Simulation summary

tetragonal NbZrSr2O6 (P4/mmm); LDA; density of states within about 0.2 eV of the Fermi level 0.200 states/eV per atom
tetragonal SiIn (I-4m2); PBE; density of states within about 0.2 eV of the Fermi level 0.507 states/eV per atom; mean Fermi velocity 9.975 10⁵ m/s
orthorhombic VTi2HfSi4 (Pmm2); PBEsol; density of states within about 0.2 eV of the Fermi level 0.549 states/eV per atom
A15 V3Ge; MS2 (remark: doubtful: the average over energy may be far from the value at the Fermi level itself, and can even change the other way); density of states within about 0.2 eV of the Fermi level 1.441 states/eV per atom
trigonal RhIr (P-3m1), using the IrPt cell parameters; PBE; density of states within about 0.2 eV of the Fermi level 1.543 states/eV per atom
orthorhombic Re2YSiC (Cmcm); PBEsol; density of states within about 0.2 eV of the Fermi level 0.442 states/eV per atom
B20 MnSi (P213); LDA; density of states within about 0.2 eV of the Fermi level 0.682 states/eV per atom; spin polarisation near the Fermi level -40.25 %; largest spin moment on one atom 1.101 μB [experiment: ordered moment = 0.4 μB (B20, for Mn, approximate, helical ordered state)]
tetragonal VTaSe5 (I4mm), 4 GPa; PBEsol; density of states within about 0.2 eV of the Fermi level 0.615 states/eV per atom
hexagonal WHfN2 (P-6m2), uniaxially strained by +1.5% along [1-100]; PBE; density of states within about 0.2 eV of the Fermi level 0.322 states/eV per atom
MoNbTe4, freestanding sheet; BLYP; density of states within about 0.2 eV of the Fermi level 0.369 states/eV per atom
cubic SnNiAu2 (F-43m); PBEsol; density of states within about 0.2 eV of the Fermi level 0.535 states/eV per atom; mean Fermi velocity 6.515 10⁵ m/s
L12 FePd3; PBEsol; density of states within about 0.2 eV of the Fermi level 0.923 states/eV per atom; mean Fermi velocity 2.734 10⁵ m/s; spin polarisation near the Fermi level -50.61 %; largest spin moment on one atom 3.249 μB; Drude plasma energy (mean over directions) 5.538 eV; resistivity times mean free path, ρλ (mean over directions) 11.75 10⁻¹⁶ Ω m² [experiment: ordered moment = 2.73 μB (Cu3Au type, for Fe, 300 K, neutron diffraction and magnetization)]
monoclinic Ni3PdSi4 (Pm), uniaxially strained by -1.2% along [001]; PBEsol; density of states within about 0.2 eV of the Fermi level 0.251 states/eV per atom; energy relative to the unstrained cell 0.913 meV/atom; uniaxial stress, positive in tension -1.840 GPa
monoclinic Co2Pd (C2/m); LDA; density of states within about 0.2 eV of the Fermi level 1.110 states/eV per atom; spin polarisation near the Fermi level -73.13 %; largest spin moment on one atom 1.796 μB
orthorhombic IrCoTa (Imma); r2SCAN; density of states within about 0.2 eV of the Fermi level 0.996 states/eV per atom; spin polarisation near the Fermi level -22.73 %; largest spin moment on one atom 1.537 μB
hexagonal VSrS3 (P63/mmc); LDA; density of states within about 0.2 eV of the Fermi level 0.726 states/eV per atom; spin polarisation near the Fermi level 78.89 %; largest spin moment on one atom 0.740 μB
monoclinic Te (C2/m); PBE+D3 (remark: doubtful: it relaxed to a cell whose proportions differ from the given one's by over 8%); density of states within about 0.2 eV of the Fermi level 0.567 states/eV per atom; mean Fermi velocity 9.098 10⁵ m/s
cubic Ti4C3N (Pm-3m), using the Hf4C3N cell parameters; PBEsol; density of states within about 0.2 eV of the Fermi level 0.286 states/eV per atom
orthorhombic TaCuS3 (Amm2), using the NaTaS3 cell parameters; LDA; density of states within about 0.2 eV of the Fermi level 0.280 states/eV per atom
orthorhombic Ru2SrBaO6 (Imm2); PW91; density of states within about 0.2 eV of the Fermi level 0.440 states/eV per atom; spin polarisation near the Fermi level -14.81 %; largest spin moment on one atom 1.141 μB
orthorhombic Y2PCl2F (Pmmm); PBEsol; density of states within about 0.2 eV of the Fermi level 0.205 states/eV per atom
NaCl-type AgF, ε_biax = +2.25% in the (001) plane, all other strains zero; WC (remark: doubtful); density of states within about 0.2 eV of the Fermi level 0.167 states/eV per atom
Ba2TiTaO6 (P4/mmm), -1.5% biaxial strain in the (001) plane; vdW-DF-cx; density of states within about 0.2 eV of the Fermi level 0.207 states/eV per atom; energy relative to the unstrained cell 7.762 meV/atom; mean in-plane stress, positive in tension -6.445 GPa
trigonal SnW2S6 (P3m1), shear strain of +2.25% between the [1-100] and [11-20] directions; PBE+D3(BJ); density of states within about 0.2 eV of the Fermi level 0.072 states/eV per atom; energy relative to the unstrained cell 2.207 meV/atom; shear stress 1.668 GPa
rhombohedral NbTa2Hf2C5 (R-3m), (0001) plane strained biaxially by +2%; PBEsol; density of states within about 0.2 eV of the Fermi level 0.262 states/eV per atom; energy relative to the unstrained cell 16.39 meV/atom; mean in-plane stress, positive in tension 11.41 GPa
tetragonal MoHfS5 (I4mm), 1 GPa; PBE; density of states within about 0.2 eV of the Fermi level 0.534 states/eV per atom
tetragonal GaCuS2 (P4/mmm), uniaxially strained by -2.4% along [001]; r2SCAN+rVV10; density of states within about 0.2 eV of the Fermi level 0.344 states/eV per atom; mean Fermi velocity 7.035 10⁵ m/s; energy relative to the unstrained cell 5.467 meV/atom; uniaxial stress, positive in tension -4.774 GPa
PtPd4 (R-3m), +2% uniaxial strain along [0001], other dimensions held; r2SCAN; density of states within about 0.2 eV of the Fermi level 1.884 states/eV per atom
rock salt ScN (Fm-3m), ε_biax = +2.4% in the (001) plane, all other strains zero; LDA; density of states within about 0.2 eV of the Fermi level 0.027 states/eV per atom
WTaIrPt (Pmm2), at 4 GPa; PBEsol; density of states within about 0.2 eV of the Fermi level 0.644 states/eV per atom; mean Fermi velocity 4.358 10⁵ m/s
C11b NbSi2; r2SCAN; density of states within about 0.2 eV of the Fermi level 0.292 states/eV per atom
WAsBr, sheet, +0.5% biaxial strain in its plane; PW91 (remark: doubtful); density of states within about 0.2 eV of the Fermi level 0.226 states/eV per atom